Computed values

AgCa4Zn (space group #97) by hybrid DFT (HSE06) (remark: doubtful: the cell and its end members may not have kept one structure) => energy of mixing from Ca2Ag and Ca2Zn in the I4/mcm structure 3.154 meV/atom